First-principles data

crystal	case	theory	shortest adsorbate-surface N(ads)···Ge(surf) contact (non-bonded) [Å]	largest change in d(N–N) from the free to the adsorbed molecule [Å]
N2 adsorbed on Ge(100)-(2×1), with one H on each dimer atom	coverage 0.78 per nm², intact	r²SCAN+rVV10	3.70	0.001